Calculated properties

According to OFR2, AuInSn (F4̄3m) (on the lattice of InNiSn) has a density of states within about 0.2 eV of the Fermi level of 0.241 states/eV per atom and a mean Fermi velocity of 11.46 10⁵ m/s.

According to r2SCAN, quaternary Heusler MnCoNiSn (F-43m) (-0.5% biaxial strain in the (001) plane) has a density of states within about 0.2 eV of the Fermi level of 0.245 states/eV per atom, a mean Fermi velocity of 7.225 10⁵ m/s, a spin polarisation near the Fermi level of 25.56 %, a largest spin moment on one atom of 3.870 μB, an energy relative to the unstrained cell of 0.419 meV/atom and a mean in-plane stress, positive in tension of -0.966 GPa.